Simulation summary

formula  system  theory  remark  result
abstraction Ga(C2H5)3(g) + OH(g) → Ga(C2H4)(C2H5)2(g) + H2O(g)  -  transition-state theory with Eckart tunneling on ωB97M-V//ωB97X-D3(BJ)  in ωB97M-V at 300 °C it's limited by collisions, so only an upper bound; overstated, as the saddle lies below the reactants  log10 k_HPL at 100 °C (k in cm³/molecule/s) -9.2; log10 k_HPL at 200 °C (k in cm³/molecule/s) -9.2; log10 k_HPL at 300 °C (k in cm³/molecule/s) -9.2; log10 k_HPL at 400 °C (k in cm³/molecule/s) -9.1
the gas-phase reaction HfCpCl3 + Si(OCH3)(OSiH3)3 → Hf(OSi(OSiH3)3)CpCl2 + CH3Cl  second reactant: a molecular model of a methoxy group; surface modeled: silica  transition-state theory with Eckart tunneling on ωB97M-V//ωB97X-D3(BJ)  not checked against measurements  log10 k_HPL at 100 °C (k in cm³/molecule/s) -43.1; log10 k_HPL at 200 °C (k in cm³/molecule/s) -37.8; log10 k_HPL at 300 °C (k in cm³/molecule/s) -34.2; log10 k_HPL at 400 °C (k in cm³/molecule/s) -31.7
gas-phase protolysis Si(CH3)3(N(CH3)2) + N2H4 → Si(CH3)2(N(CH3)2)(NHNH2) + CH4  -  transition-state theory with Eckart tunneling on PW6B95-D3(BJ)//ωB97X-D3(BJ)  the same calculation in ωB97M-V missed its lab check on rates  log10 k_HPL at 100 °C (k in cm³/molecule/s) -42.1; log10 k_HPL at 200 °C (k in cm³/molecule/s) -36.5; log10 k_HPL at 300 °C (k in cm³/molecule/s) -32.7; log10 k_HPL at 400 °C (k in cm³/molecule/s) -30.0
the gas-phase reaction Si(CH3)3(N(CH3)2) + Si(OOH)(OSiH3)3 → Si(CH3)3(OOSi(OSiH3)3) + HN(CH3)2  second reactant: a molecular model of a hydroperoxide; surface modeled: silica  transition-state theory with Eckart tunneling on ωB97M-V//ωB97X-D3(BJ)  not checked against measurements; part of the path wasn't followed, so the barrier may be higher; overstated, as the saddle lies below the reactants  log10 k_HPL at 100 °C (k in cm³/molecule/s) -17.8; log10 k_HPL at 200 °C (k in cm³/molecule/s) -17.9; log10 k_HPL at 300 °C (k in cm³/molecule/s) -18.0; log10 k_HPL at 400 °C (k in cm³/molecule/s) -18.0
gas-phase reaction SiCl3(CH2CH2CH3) + Si(NH2)(OSiH3)3 → Si(OSiH3)3(NHSiCl2(CH2CH2CH3)) + HCl  second reactant: a molecular model of an amino group on oxide; surface modeled: silicon oxynitride  transition-state theory with Eckart tunneling on PW6B95-D3(BJ)//ωB97X-D3(BJ)  not checked against measurements  log10 k_HPL at 100 °C (k in cm³/molecule/s) -24.1; log10 k_HPL at 200 °C (k in cm³/molecule/s) -22.9; log10 k_HPL at 300 °C (k in cm³/molecule/s) -22.1; log10 k_HPL at 400 °C (k in cm³/molecule/s) -21.5
the gas-phase ligand exchange SiF4 + BH3 → SiHF3 + BH2F  -  transition-state theory with Eckart tunneling on r²SCAN-D4//ωB97X-D3(BJ)  not checked against measurements  log10 k_HPL at 100 °C (k in cm³/molecule/s) -19.8; log10 k_HPL at 200 °C (k in cm³/molecule/s) -18.3; log10 k_HPL at 300 °C (k in cm³/molecule/s) -17.3; log10 k_HPL at 400 °C (k in cm³/molecule/s) -16.6
gas-phase reaction CH3CH2SH + SiH(NH2)3 → H2 + Si(NH2)3(SCH2CH3)  second reactant: a molecular model of a hydride on nitride; surface modeled: silicon nitride  transition-state theory with Eckart tunneling on ωB97M-V//ωB97X-D3(BJ)  not checked against measurements  log10 k_HPL at 100 °C (k in cm³/molecule/s) -37.5; log10 k_HPL at 200 °C (k in cm³/molecule/s) -32.9; log10 k_HPL at 300 °C (k in cm³/molecule/s) -29.9; log10 k_HPL at 400 °C (k in cm³/molecule/s) -27.7
NbF5 + HN(CH3)2 → Nb(N(CH3)2)F4 + HF (protonolysis, gas phase)  -  transition-state theory with Eckart tunneling on ωB97M-V//ωB97X-D3(BJ)  this method missed its lab check on rates; the pair may be trapped as a complex  log10 k_HPL at 100 °C (k in cm³/molecule/s) -19.5; log10 k_HPL at 200 °C (k in cm³/molecule/s) -18.2; log10 k_HPL at 300 °C (k in cm³/molecule/s) -17.4; log10 k_HPL at 400 °C (k in cm³/molecule/s) -16.7
the gas-phase oxidative addition Rh(C2H4)Cp + CH3CH2I → Rh(C2H4)(C2H5)CpI  -  transition-state theory with Eckart tunneling on PW6B95-D3(BJ)//ωB97X-D3(BJ)  the same calculation in ωB97M-V missed its lab check on rates; may be far slower at low pressure; backside and radical paths weren't searched  log10 k_HPL at 100 °C (k in cm³/molecule/s) -16.2; log10 k_HPL at 200 °C (k in cm³/molecule/s) -16.0; log10 k_HPL at 300 °C (k in cm³/molecule/s) -15.9; log10 k_HPL at 400 °C (k in cm³/molecule/s) -15.7
formation of MoO(N(CH3)2)Cl3 and SiH3Cl from MoOCl4 and SiH3N(CH3)2 by gas-phase ligand exchange  -  transition-state theory with Eckart tunneling on PBE0-D3(BJ)//ωB97X-D3(BJ)  not checked against measurements  log10 k_HPL at 100 °C (k in cm³/molecule/s) -19.6; log10 k_HPL at 200 °C (k in cm³/molecule/s) -19.0; log10 k_HPL at 300 °C (k in cm³/molecule/s) -18.5; log10 k_HPL at 400 °C (k in cm³/molecule/s) -18.1
gas-phase reaction MoO2Br2 + C6H5OH → MoO2(OC6H5)Br + HBr  second reactant: a molecular model of a phenolic hydroxyl; surface modeled: an oxidised carbon mask, or a resist  transition-state theory with Eckart tunneling on r²SCAN-D4//ωB97X-D3(BJ)  not checked against measurements  log10 k_HPL at 100 °C (k in cm³/molecule/s) -20.8; log10 k_HPL at 200 °C (k in cm³/molecule/s) -19.7; log10 k_HPL at 300 °C (k in cm³/molecule/s) -19.0; log10 k_HPL at 400 °C (k in cm³/molecule/s) -18.4
addition channel of the gas-phase RuOF4 + HCl reaction leading to Ru(OH)ClF4  -  transition-state theory with Eckart tunneling on ωB97M-V//ωB97X-D3(BJ)  not checked against measurements; spin-contaminated; needs a change of spin, so may be far slower; may be far slower at low pressure  log₁₀ k∞ at 100 °C (triplet PES, k∞ in cm³ molec⁻¹ s⁻¹) -29.8; log₁₀ k∞ at 200 °C (triplet PES, k∞ in cm³ molec⁻¹ s⁻¹) -26.1; log₁₀ k∞ at 300 °C (triplet PES, k∞ in cm³ molec⁻¹ s⁻¹) -23.6; log₁₀ k∞ at 400 °C (triplet PES, k∞ in cm³ molec⁻¹ s⁻¹) -21.8
the gas-phase ligand exchange BBr3 + SiH3N(CH3)2 → BBr2N(CH3)2 + SiH3Br  -  transition-state theory with Eckart tunneling on ωB97M-V//ωB97X-D3(BJ)  not checked against measurements; overstated, as the saddle lies below the reactants  log10 k_HPL at 100 °C (k in cm³/molecule/s) -11.4; log10 k_HPL at 200 °C (k in cm³/molecule/s) -12.4; log10 k_HPL at 300 °C (k in cm³/molecule/s) -13.0; log10 k_HPL at 400 °C (k in cm³/molecule/s) -13.4
vapor-phase conversion of Si(CH3)3(N(CH3)2) to SiCl(CH3)2(N(CH3)2) through ligand exchange with SiH2Cl2 (coproduct SiH2ClCH3)  -  transition-state theory with Eckart tunneling on ωB97M-V//ωB97X-D3(BJ)  not checked against measurements  log10 k_HPL at 100 °C (k in cm³/molecule/s) -41.2; log10 k_HPL at 200 °C (k in cm³/molecule/s) -35.8; log10 k_HPL at 300 °C (k in cm³/molecule/s) -32.3; log10 k_HPL at 400 °C (k in cm³/molecule/s) -29.8
homogeneous gas reaction in which IrCl(CO)3 oxidatively adds HCl to afford IrHCl2(CO)3  -  transition-state theory with Eckart tunneling on PW6B95-D3(BJ)//ωB97X-D3(BJ)  the same calculation in ωB97M-V missed its lab check on rates; may be far slower at low pressure  log10 k_HPL at 100 °C (k in cm³/molecule/s) -26.2; log10 k_HPL at 200 °C (k in cm³/molecule/s) -23.5; log10 k_HPL at 300 °C (k in cm³/molecule/s) -21.7; log10 k_HPL at 400 °C (k in cm³/molecule/s) -20.4
bimolecular gas-phase exchange VOCl3 + Si2H6 → VH(O)Cl2 + SiH3SiH2Cl  -  transition-state theory with Eckart tunneling on CCSD(T)//ωB97X-D3(BJ)  not checked against measurements; its basis overbinds saddles with such heavy atoms, so the barrier is probably too low  log10 k_HPL at 100 °C (k in cm³/molecule/s) -28.4; log10 k_HPL at 200 °C (k in cm³/molecule/s) -25.4; log10 k_HPL at 300 °C (k in cm³/molecule/s) -23.5; log10 k_HPL at 400 °C (k in cm³/molecule/s) -22.1